Simulation summary

Calculations on monoclinic Li4Cr2Ti3O11 (C2/m, No. 12) with r2SCAN meta-GGA yield a net magnetic moment μ of 0.00 Bohr magnetons per atom.
With r2SCAN+rVV10, we obtain for cubic CeOs4P12 (Im-3, No. 204) a net magnetic moment μ of 0.00 Bohr magnetons per atom.